First-principles data

crystal & space group & case & theory & remark & C$_Q$(⁵³Cr) [MHz] \\
\hline
diamond cubic Si & Fd-3m & Zn on Si's site next to interstitial Cr, charge +1, spin 3/2, about C3v symmetry, nucleus: Cr with 1 Zn at 2.45 Å and 9 Si at 2.57 to 2.87 Å, part of the defect and with the most spin & PBEsol on HSE06 geometries & not checked against measurements; may be spin-contaminated & 4.11 \\